Calculated properties

CaAg2 (Imma), -3% biaxial strain in the (010) plane by r²SCAN+D3(BJ)-ATM → electronic DOS in a window of about ±0.2 eV centered on the Fermi energy 0.372 states/eV per atom, strain energy 17.83 meV per atom, average in-plane stress (tensile positive) -4.363 GPa